Computed values

monoclinic PbSnSSe [P2/m, monoclinic], -1% uniaxial deformation along [100]
functional: GGA-PBEsol
strain energy: 0.486 meV per atom
σ_uniaxial (tensile > 0): -0.595 GPa

tetragonal ordered Sc0.5Al0.5N [P4/mmm, tetragonal], (001) plane strained biaxially by +3.6%, remaining dimensions unchanged
functional: PET-MAD-S 1.6+D3(BJ) (machine-learned potential)
strain energy: 38.49 meV per atom
mean biaxial stress (tension positive): 15.75 GPa

tetragonal Ga2AlNP2 [I-4m2, tetragonal], -2.4% (001) biaxial strain
functional: r²SCAN
strain energy: 11.18 meV per atom
mean biaxial stress (tension positive): -4.438 GPa

cubic MgHfPd2 [Fm-3m, cubic], +2% (111) biaxial strain
functional: PET-OMat-S (machine-learned potential)
strain energy: 8.201 meV per atom
mean biaxial stress (tension positive): 3.755 GPa